DFT results

formula	case	functional	remark	result
Cl/Mo(110) adlayer system with atomic Cl	supercell area of 1.12 nm²	rev-vdW-DF2	-	adsorbate formation energy averaged over the layer, 10.7 nm⁻², with the chemical potential set by Cl₂(g) -2.56 eV; adsorbate formation energy averaged over the layer, 11.6 nm⁻², with the chemical potential set by Cl₂(g) -2.32 eV; adsorbate formation energy averaged over the layer, 12.5 nm⁻², with the chemical potential set by Cl₂(g) -2.13 eV
H/Ru(0001) adlayer system with atomic H	supercell area of 1.02 nm²	RPBE//rev-vdW-DF2	-	adsorbate formation energy averaged over the layer, 15.7 nm⁻², with the chemical potential set by H₂(g) -0.40 eV; adsorbate formation energy averaged over the layer, 17.7 nm⁻², with the chemical potential set by H₂(g) -0.32 eV; adsorbate formation energy averaged over the layer, 21.6 nm⁻², with the chemical potential set by H₂(g) -0.20 eV; adsorbate formation energy averaged over the layer, 23.6 nm⁻², with the chemical potential set by H₂(g) -0.15 eV
Cl/Rh(211) adlayer system with atomic Cl	supercell area of 1.07 nm²	r²SCAN+rVV10//rev-vdW-DF2	the surface itself rearranges; the slab's lower magnetic state isn't used	adsorbate formation energy averaged over the layer, 11.2 nm⁻², with the chemical potential set by Cl₂(g) -1.81 eV; adsorbate formation energy averaged over the layer, 12.2 nm⁻², with the chemical potential set by Cl₂(g) -1.69 eV; adsorbate formation energy averaged over the layer, 13.1 nm⁻², with the chemical potential set by Cl₂(g) -1.59 eV; adsorbate formation energy averaged over the layer, 15.0 nm⁻², with the chemical potential set by Cl₂(g) -1.31 eV
adlayer of dmap on Al-terminated θ-CuAl2(001)	1.83 nm² cell, dmap: 1-dimethylamino-2-propoxide	optB88-vdW//rev-vdW-DF2	not checked against measurements; lies above a mixture of thinner and denser layers in rev-vdW-DF2	average formation energy per adsorbate at a coverage of 3.3 nm⁻², relative to gas-phase CH₄, H₂O, NH₃ and H₂ 2.60 eV
adlayer of Cp on Si-terminated C54-TiSi2(111)	supercell area of 1.36 nm²	rev-vdW-DF2	not checked against measurements; the surface itself rearranges	mean energy of formation per adsorbate from CH₄(g) and H₂(g) at 0.7 per nm² 5.29 eV; mean energy of formation per adsorbate from CH₄(g) and H₂(g) at 5.1 per nm² 6.08 eV
Si-terminated hexagonal MoSi₂(101̄1) covered with atomic oxygen	supercell area of 1.07 nm²	rev-vdW-DF2	not checked against measurements; the surface itself rearranges; at best metastable in rev-vdW-DF2	adsorbate formation energy averaged over the layer, 20.6 nm⁻², with the chemical potential set by O₂(g) -3.55 eV
iridium (111) surface with adsorbed BH	supercell area of 1.03 nm²	optB88-vdW//rev-vdW-DF2	-	mean energy of formation per adsorbate from BH₃(g) and H₂(g) at 1.0 per nm² -2.07 eV; mean energy of formation per adsorbate from BH₃(g) and H₂(g) at 3.9 per nm² -2.06 eV; mean energy of formation per adsorbate from BH₃(g) and H₂(g) at 7.8 per nm² -2.03 eV; mean energy of formation per adsorbate from BH₃(g) and H₂(g) at 9.7 per nm² -2.01 eV; mean energy of formation per adsorbate from BH₃(g) and H₂(g) at 11.6 per nm² -1.97 eV; mean energy of formation per adsorbate from BH₃(g) and H₂(g) at 13.6 per nm² -1.95 eV
an adlayer of Cp on Si-terminated NbSi2(10-12)	2.05 nm² cell	r²SCAN+rVV10//rev-vdW-DF2	not checked against measurements	mean energy of formation per adsorbate from CH₄(g) and H₂(g) at 3.9 per nm² 6.16 eV; mean energy of formation per adsorbate from CH₄(g) and H₂(g) at 4.4 per nm² 6.37 eV; mean energy of formation per adsorbate from CH₄(g) and H₂(g) at 5.9 per nm² 6.77 eV
SiF* adlayer on Ni–Si-terminated NiSi(010) (cell axes b < a < c)	supercell area of 1.16 nm²	optB88-vdW//rev-vdW-DF2	not checked against measurements	mean formation energy per adsorbate at 0.9 per nm², referenced to HF(g), SiH₄(g) and H₂(g) -2.04 eV; mean formation energy per adsorbate at 6.9 per nm², referenced to HF(g), SiH₄(g) and H₂(g) -2.12 eV; mean formation energy per adsorbate at 8.7 per nm², referenced to HF(g), SiH₄(g) and H₂(g) -1.86 eV; mean formation energy per adsorbate at 10.4 per nm², referenced to HF(g), SiH₄(g) and H₂(g) -1.64 eV; mean formation energy per adsorbate at 12.1 per nm², referenced to HF(g), SiH₄(g) and H₂(g) -1.47 eV; mean formation energy per adsorbate at 13.0 per nm², referenced to HF(g), SiH₄(g) and H₂(g) -1.35 eV
atomic oxygen adsorbed as a layer on Si-terminated tetragonal WSi₂(112)	supercell area of 1.24 nm²	RPBE//rev-vdW-DF2	not checked against measurements	adsorbate formation energy averaged over the layer, 0.8 nm⁻², with the chemical potential set by O₂(g) -2.92 eV
layer of adsorbed cyclopentadienyl (Cp) on the Al-terminated (110) surface of Al₃Ti	supercell area of 1.87 nm²	r²SCAN+rVV10//rev-vdW-DF2	not checked against measurements	mean energy of formation per adsorbate from CH₄(g) and H₂(g) at 3.7 per nm² 6.18 eV; mean energy of formation per adsorbate from CH₄(g) and H₂(g) at 4.3 per nm² 6.21 eV; mean energy of formation per adsorbate from CH₄(g) and H₂(g) at 5.4 per nm² 6.75 eV
an adlayer of CH3C on Ni-terminated δ-Ni2Si(100) (axes b < a < c)	1.05 nm² cell	r²SCAN+rVV10//rev-vdW-DF2	not checked against measurements; lies above a mixture of thinner and denser layers in rev-vdW-DF2	mean energy of formation per adsorbate from CH₄(g) and H₂(g) at 3.8 per nm² 2.40 eV; mean energy of formation per adsorbate from CH₄(g) and H₂(g) at 6.7 per nm² 2.56 eV